PBEsol run on La3ScO6 (R3) finished: shear modulus (VRH average) = 46.12 GPa, VRH Young's modulus = 122.5 GPa, highest Γ-point phonon frequency of the simulation cell = 580.9 cm-1, ΔH_mix relative to La2O3 (R-3c) and Sc2O3 (R-3c) = 22.89 meV per atom, ν_VRH = 0.328, longitudinal sound speed in the polycrystalline material = 5.471 km/s
PBEsol run on Ni3Sn2Sb (Cmcm), (110) surface, 11.8 Å film finished: density of electronic states g(E) within roughly 0.2 eV on either side of the Fermi level = 0.579 states/eV per atom
r2SCAN run on TaPd2 (I4/mmm), (001) surface, 8.4 Å film finished: surface energy = 2.2 J m-2
HISS run on SrRhGa (P4/nmm), (100) surface, 17.4 Å film finished: density of electronic states g(E) within roughly 0.2 eV on either side of the Fermi level = 0.353 states/eV per atom
LDA run on W2VSnS8 (Cm), Cr_W (site 1 of 2), 1 in 4 (remark: doubtful: it includes the strain energy of another functional's geometry) finished: energy of substitution = 0.9 eV
LDA run on 4H-Ge (P63/mmc), (10-11) surface, 10.9 Å film, hydrogen-capped (remark: doubtful: it includes the strain energy of another functional's geometry) finished: surface energy γ relative to the bulk crystal and gas-phase H2 = 0.344 J m-2
r2SCAN+SOC run on W5Mo4 (I4/mmm), (101) surface, 11.9 Å film (remark: doubtful: it includes the strain energy of another functional's geometry) finished: surface energy = 3.8 J m-2
r2SCAN+SOC run on ordered Ba0.5Sr0.5 (P-3m1), (10-10) surface, 11.0 Å film finished: work function φ = 2.4 eV
r2SCAN run on Au2CuIn2Sn (P-4m2) finished: a-axis lattice constant = 4.549 Å, unit cell dimension c = 6.387 Å
rVV10 run on AuCoF6 (P-1) (remark: doubtful) finished: orientationally averaged effective hole mass (harmonic average) = 3.813 m₀
vdW-DF2 run on Au7ZnIn2Sb2 (Fmmm), Cu_Au (6-fold site), 1 in 14 finished: density of electronic states g(E) within roughly 0.4 eV on either side of the Fermi level = 0.376 states/eV per atom
r2SCAN run on FeRh2Ge, (100) thin film, about 8 Å thick (on the ordered crystal's own axes), with Mn for the outermost Fe finished: density of electronic states g(E) within roughly 0.2 eV on either side of the Fermi level = 0.662 states/eV per atom, spin polarization near the Fermi level = -18.80 %, largest atomic spin magnetic moment = 4.340 μB